Computed values

At the an optimally tuned hybrid (PBE-based) level, Cd<sub>3</sub>Se<sub>2</sub>S [No. 9] shows a tuned fraction of short-range exact exchange of 34.0 % and a mean-square spread of the Wannier orbital chosen for optimal tuning of 2.81 Å².
At the an optimally tuned hybrid (PBE-based) level, SrAgP [No. 194] shows a tuned fraction of short-range exact exchange of 19.2 % and a mean-square spread of the Wannier orbital chosen for optimal tuning of 3.65 Å².
According to an optimally tuned hybrid (PBE-based), CuCd<sub>2</sub>GaSe<sub>4</sub> [No. 121] has a tuned fraction of short-range exact exchange of 32.3 % and a mean-square spread of the Wannier orbital chosen for optimal tuning of 2.78 Å².
At the an optimally tuned hybrid (PBE-based, from HSE06's permittivity) level, PbTiO<sub>4</sub> [No. 109] (permittivity: HSE06) shows a tuned fraction of short-range exact exchange of 18.5 % and a mean-square spread of the Wannier orbital chosen for optimal tuning of 1.05 Å².
According to an optimally tuned hybrid (PBE-based), Ag<sub>2</sub>GeTe<sub>2</sub>Se [No. 36] has a tuned fraction of short-range exact exchange of 30.5 % and a mean-square spread of the Wannier orbital chosen for optimal tuning of 3.09 Å².
According to an optimally tuned hybrid (PBE-based), 2H-copper scandium oxide has a tuned fraction of short-range exact exchange of 29.1 % and a mean-square spread of the Wannier orbital chosen for optimal tuning of 0.76 Å².
At the an optimally tuned hybrid (PBE-based) level, Mg2ZnAs2 [P3m1] shows a tuned fraction of short-range exact exchange of 27.5 % and a mean-square spread of the Wannier orbital chosen for optimal tuning of 3.49 Å².
According to an optimally tuned hybrid (PBE-based, from HSE06's permittivity), KAg<sub>2</sub>PS<sub>4</sub> [No. 121] (permittivity: HSE06) has a tuned fraction of short-range exact exchange of 30.0 % and a mean-square spread of the Wannier orbital chosen for optimal tuning of 3.04 Å².
At the an optimally tuned hybrid (PBE-based) level, AgCu<sub>3</sub>Al<sub>4</sub>Te<sub>8</sub> [No. 1] shows a tuned fraction of short-range exact exchange of 34.8 % and a mean-square spread of the Wannier orbital chosen for optimal tuning of 3.04 Å².
At the an optimally tuned hybrid (PBE-based) level, Cu2InBSe4 [I-4] shows a tuned fraction of short-range exact exchange of 25.2 % and a mean-square spread of the Wannier orbital chosen for optimal tuning of 4.94 Å².